Calculated properties

According to SevenNet-0+D3(BJ) (machine-learned potential), Li3SrScTe4 (space group P-43m) has an average volume per atom of 32.8 Å^3/atom.